DFT results

Q: What does PBEsol give for TlCu₂Se₂ (I4/mmm)?
A: The density of states N(E) averaged over approximately EF ± 0.2 eV is 0.450 states/eV per atom.

Q: What does r2SCAN give for a (001)-oriented surface of Ni₂Co₃ (C2/m) (3.9 Å thick film)?
A: The density of states N(E) averaged over approximately EF ± 0.2 eV is 1.152 states/eV per atom, the spin polarisation near the Fermi level is -77.33 % and the largest atomic spin magnetic moment is 1.940 μ_B.

Task: estimate the PBEsol result for a (110)-oriented surface of CoMn (Pm3̄m) (4.0 Å thick film).
Answer: total magnetic moment per atom 1.92 μB per atom

Task: estimate the PBE result for the (100) surface of β-Ga2O3 (C2/m) (17.9 Å film).
Answer: ionisation energy 7.02 eV